DFT results

TiSb2 (I4/mcm); r²SCAN; formation energy -0.4 eV/atom
BaCu₂Ga (R3̄m, no. 166); GGA-PBEsol; volume 22 Å³/atom
BeZrTe (Cmcm, no. 63); r²SCAN; magnetic moment 0.0 μB/atom
Rb₄GeO₄ (C2/c, no. 15); HSE; calculated band gap 4.1 eV
Co₈IrPt₂₃ (P4/mmm, no. 123); r²SCAN; largest atomic moment 2.28 μB; magnetisation 0.62 T; size of the spin polarisation at Fermi level 34 %; lead of parallel spins over the best other order 11 meV per magnetic atom
LaAl(BO₃)₂ (R3̄, no. 148); r²SCAN; magnetic moment 0.0 μB/atom
Ta₃₆SnSi₁₇C₁₈ (P6̄m2, no. 187); r²SCAN; shear modulus 117 GPa; Young's modulus 301 GPa
In13Ga14Sn2P27 (Pm); r²SCANh; calculated band gap with spin-orbit coupling 1.13 eV; density 4.55 g/cm³; energy above competing phases 64 meV/atom
Rb₃Ta₅O₁₄ (P6̄2m, no. 189); HSE; calculated band gap 3.8 eV
LaC6 (P63/mmc); r²SCAN+rVV10; density 4.53 g/cm³; energy above competing phases 9 meV/atom; cohesive energy 7.37 eV/atom; states at Fermi level 0.23 per eV per atom
Cd3Si2Se6 (P-31c), (10-10) surface; r²SCAN+rVV10; ionization potential 5.6 eV
ZrTa2SnC2 (R-3m); a learned potential, on a structure that the potential relaxed and DFT didn't; volume by a learned potential, on a structure that it relaxed and DFT didn't 15.07 Å³ per atom; formation energy by a learned potential, on a structure that it relaxed and DFT didn't -0.708 eV per atom; energy above rivals by a learned potential, on a structure that it relaxed and DFT didn't 49 meV per atom